Calculated properties

O-deficient site (V_O) with 2 H added, close to the a-SiO2/a-InGaZnO4 interface, in the amorphous InGaZnO4, 6.4 Å away from interface 1 by HISS (remark: one site in one model; a nearby site is lower; a lower state of another sort isn't counted; a lower structure may be missing; the passivant doesn't stay bonded at the defect; includes a wider rearrangement of the stack; an unsure charge correction; its depth differs with its charge; not checked against measurements) -> total detachment energy of 2 H to free atoms, Fermi level at the valence band edge of amorphous InGaZnO4 12.49 eV, binding energy against dissociation into 2 free H atoms (positive = bound), at E_F = E_V + E_g/2 of amorphous InGaZnO4 8.94 eV
O-deficient site (V_O) with 2 H added, close to the a-HfO2/a-In3GaZn2O8 interface, in the amorphous In3GaZn2O8, 2.9 Å away from interface 1 by r²SCAN (remark: one site in one model; includes a wider rearrangement of the stack; a lower structure may be missing; not checked against measurements) -> binding energy of 2 H relative to free atoms (positive = bound), in charge state +2 before and after 5.09 eV, binding energy against dissociation into 2 free H atoms (positive = bound), at E_F = E_C of amorphous In3GaZn2O8 5.09 eV
O-deficient site (V_O) with 2 H added, close to the a-Al2O3/a-InGaZn4O7 interface, in the amorphous Al2O3, 0.1 Å away from interface 1 by HISS (remark: one site in one model; a nearby site is lower; a lower state of another sort isn't counted; a lower structure may be missing; the passivant doesn't stay bonded at the defect; not checked against measurements) -> total detachment energy of 2 H to free atoms, Fermi level at the valence band edge of amorphous InGaZn4O7 10.07 eV, binding energy against dissociation into 2 free H atoms (positive = bound), at E_F = E_V + E_g/2 of amorphous InGaZn4O7 6.68 eV
O-deficient site (V_O) with 2 H added, close to the a-Al2O3/a-InGaZnO4 interface, in the amorphous Al2O3, 5.1 Å away from interface 2 by r²SCAN (remark: one site in one model; includes a wider rearrangement of the stack; a lower structure may be missing; not checked against measurements) -> binding energy of 2 H relative to free atoms (positive = bound), in charge state +2 before and after 4.94 eV
a Ga vacancy with added 2 H near the interface of amorphous Al2O3 on amorphous InGa3Zn2O8, 2.2 Å into the amorphous InGa3Zn2O8 from interface 1 by HSE (remark: one site in one model; not checked against measurements) -> total detachment energy of 2 H to free atoms, Fermi level at the valence band edge of amorphous InGa3Zn2O8 10.29 eV
O-deficient site (V_O) with 2 H added, close to the a-HfO2/a-InGaZn4O7 interface, in the amorphous InGaZn4O7, 2.7 Å away from interface 1 by HISS (remark: one site in one model; includes a wider rearrangement of the stack; a lower structure may be missing; the passivant doesn't stay bonded at the defect; not checked against measurements) -> total detachment energy of 2 H to free atoms, Fermi level at the valence band edge of amorphous InGaZn4O7 11.84 eV, binding energy against dissociation into 2 free H atoms (positive = bound), at E_F = E_V + E_g/2 of amorphous InGaZn4O7 8.45 eV, binding energy against dissociation into 2 free H atoms (positive = bound), at E_F = E_C of amorphous InGaZn4O7 5.05 eV
an O vacancy with added 2 H near the interface of amorphous HfO2 on amorphous In2O3, 5.4 Å into the amorphous HfO2 from interface 1 by r²SCAN (remark: one site in one model; a nearby site is lower; a lower state of another sort isn't counted; a lower structure may be missing; not checked against measurements) -> binding energy of 2 H relative to free atoms (positive = bound), in charge state +2 before and after 5.19 eV
a Si vacancy with added 2 H near the interface of HfO2/SiO2 on Si0.75Ge0.25(001) strained to Si, 3.1 Å into the Si0.75Ge0.25 from interface 1, the upper (001) face of Si0.75Ge0.25 against SiO2 by r²SCAN (remark: one site in one model; the defect moves or rebonds away from this site; an unsure charge correction; not checked against measurements) -> binding energy (positive if bound) relative to 2 free H atoms (Fermi level at the VBM of Si0.75Ge0.25) 3.42 eV, binding energy (positive if bound) relative to 2 free H atoms (Fermi level at mid-gap of Si0.75Ge0.25) 2.28 eV, binding energy (positive if bound) relative to 2 free H atoms (Fermi level at the CBM of Si0.75Ge0.25) 1.16 eV
O-deficient site (V_O) with 2 H added, close to the a-Al2O3/a-In3GaZn2O8 interface, in the amorphous Al2O3, 0.4 Å away from interface 2 by HSE (remark: one site in one model; a nearby site is lower; a lower state of another sort isn't counted; includes a wider rearrangement of the stack; a lower structure may be missing; not checked against measurements) -> binding energy of 2 H relative to free atoms (positive = bound), in charge state +2 before and after 4.90 eV, binding energy against dissociation into 2 free H atoms (positive = bound), at E_F = E_C of amorphous In3GaZn2O8 4.90 eV
O-deficient site (V_O) with 2 H added, close to the a-Al2O3/a-SiO2 interface, in the amorphous Al2O3, 1.2 Å away from interface 1 by r²SCAN (remark: one site in one model; a nearby site is lower; a lower state of another sort isn't counted; includes a wider rearrangement of the stack; a lower structure may be missing; the passivant doesn't stay bonded at the defect; an unsure charge correction; not checked against measurements) -> total detachment energy of 2 H to free atoms, Fermi level at the valence band edge of amorphous Al2O3 8.03 eV
missing O atom with 2 H atoms added, near the boundary of monoclinic HfO2(001) on amorphous SiO2, d = 1.5 Å from interface 1 into m-HfO2 by HISS (remark: one site in one model; the passivant doesn't stay bonded at the defect; includes a wider rearrangement of the stack; its depth differs with its charge; not checked against measurements) -> binding energy (positive if bound) relative to 2 free H atoms (Fermi level at the VBM of monoclinic HfO2) 11.84 eV
O-deficient site (V_O) with 2 H added, close to the a-HfO2/a-InGa3Zn2O8 interface, in the amorphous HfO2, 0.1 Å away from interface 2 by HSE (remark: one site in one model; the defect moves or rebonds away from this site; a lower structure may be missing; the passivant doesn't stay bonded at the defect; includes a wider rearrangement of the stack; not checked against measurements) -> total detachment energy of 2 H to free atoms, Fermi level at the valence band edge of amorphous InGa3Zn2O8 9.99 eV, binding energy against dissociation into 2 free H atoms (positive = bound), at E_F = E_V + E_g/2 of amorphous InGa3Zn2O8 7.13 eV, binding energy against dissociation into 2 free H atoms (positive = bound), at E_F = E_C of amorphous InGa3Zn2O8 4.27 eV
O vacancy with added 2 H near the interface of amorphous Al2O3 on β-Ga2O3(-201), in the amorphous Al2O3, 1.1 Å away from interface 1 by HSE (remark: one site in one model; a lower structure may be missing; the passivant doesn't stay bonded at the defect; a nearby site is lower; a lower state of another sort isn't counted; includes a wider rearrangement of the stack; its depth differs with its charge; not checked against measurements) -> binding energy (positive if bound) relative to 2 free H atoms (Fermi level at the VBM of β-Ga2O3) 9.03 eV